Computed values

r2SCAN on HSE06 geometries run on cubic boron nitride (BN) (F-43m), B-site vacancy paired with S at the N position (V_{B}–S_{N}), charge +1, spin 1/2, about Cs symmetry, nucleus: B with 3 N at 1.53 to 1.55 Å and 1 S at 1.89 Å, 3.08 Å from the atom with the most spin (remark: may be spin-contaminated; in a test radical the isotropic part was over 25% off the all-electron value) finished: isotropic ¹¹B hyperfine coupling a = -25.6 MHz, axial ¹¹B hyperfine coupling b (A∥ = a + 2b) = -4.84 MHz